crystal, space group, case, method, remark, ΔHf [eV per atom]
tetragonal C4O4Sr, "I41/amd, tetragonal", -, DFT (PBEsol), -, -1.20
trigonal As2Ga3InN2, "P3m1, trigonal", -, DFT (PBEsol), -, -0.12
triclinic As5P3, "P1, triclinic", ordered P1 structure with 58% unlike-atom pairs, r²SCAN+D3(BJ), -, 0.03
monoclinic Hg2Se6SnZn3, "C2, monoclinic", -, DFT (PBEsol), -, -0.32
PtNi8, I4/mmm, -, DFT (r2SCAN), -, -0.03
orthorhombic B4Lu2Rh5, "Fmmm, orthorhombic", -, DFT (r2SCAN), -, -0.76
tetragonal CdMgS4Zn2, "I-42m, tetragonal", -, DFT (r2SCAN), -, -1.09
trigonal Ag3IrPt4, "P3m1, trigonal", -, DFT (r2SCAN), doubtful: it includes the strain energy of another functional's geometry, 0.11